When the point defect H_i in VAlB4 in P6/mmm, hexagonal is calculated with DFT (r2SCAN) (remark: in a cell of 24 atoms), the binding energy of one added H atom is -1.78 eV and the volume that one added H atom takes up is 2.9 Å³.